Calculated properties

CaCN2(11-20) [R-3m] deposited on CaMg2N2(0001) [P-3m1] | r2SCAN+rVV10 | ideal work of separation (W_sep): 0.981 J/m² | smallest cross-interface atomic separation: 2.22 Å | interface dipole: -0.230 eV
ScAl3(100) [Pm-3m] contact on ZnF2(110) [P4_2/mnm] | r2SCAN+rVV10 with HSE06 band edges (remark: this method failed a lab check: a barrier's change between two metals on one substrate) | n-type barrier height: 1.18 eV | p-type barrier height: 4.97 eV
P21/m TiS3(001) on R-3m SrZrN2(10-14) | r2SCAN+rVV10 | ideal work of separation (W_sep): 0.646 J/m² | smallest cross-interface atomic separation: 3.01 Å | interface dipole: 1.77 eV
Hf3SnO8 in P2 | r²SCAN | cell volume per atom: 12.2 A^3/atom
AlInP2(100) [P-4m2] [zincblende (110)] deposited on BaTiO3(010) [Amm2] | r2SCAN+rVV10 | ideal work of separation (W_sep): 1.66 J/m² | smallest cross-interface atomic separation: 1.83 Å | interface dipole: 2.29 eV
PtAl(100) [P2_13] deposited on Au(111) [Fm-3m], lattice match 4 | r2SCAN+rVV10 | ideal work of separation (W_sep): 2.51 J/m² | smallest cross-interface atomic separation: 2.56 Å | Φ(PtAl) − Φ(Au): -0.529 eV
P-6m2 TaN(10-10) on Fdd2 PtF4(100) | r2SCAN+rVV10 (remark: this method failed a lab check: work of separation) | ideal work of separation (W_sep): 1.22 J/m²
Zr(0001) [P6_3/mmc] deposited on Bi2Al4O9(010) [Pbam], lattice match 4 | r2SCAN+rVV10 | smallest cross-interface atomic separation: 1.99 Å | interface dipole: 1.82 eV
GaAs/In0.3125Al0.6875As0.9375P0.0625 on GaAs(001) | HSE06+SOC | conduction-band offset (In0.3125Al0.6875As0.9375P0.0625 minus GaAs): 0.199 eV | valence-band offset (GaAs minus In0.3125Al0.6875As0.9375P0.0625): 0.269 eV | calculated Eg(GaAs): 1.30 eV | calculated Eg(In0.3125Al0.6875As0.9375P0.0625): 1.77 eV
film of ZnO(0001)A [P6_3mc] on BP(111)B [F-43m] | r2SCAN+rVV10 with HSE06 band edges | valence-band offset (ZnO minus BP): -2.40 eV | conduction-band offset (ZnO minus BP): -1.83 eV
PdZr on top of a-Al2O3 | r²SCAN (remark: a learned potential made the glass) | work function Φ of the detached electrode: 3.54 eV | unrelaxed interfacial separation energy per unit area: 2.79 J/m²
P6422 TaSi2(10-10) on I4/mmm Rb2CaH4(001) | r2SCAN+rVV10 (remark: this method failed a lab check: work of separation) | ideal work of separation (W_sep): 0.978 J/m²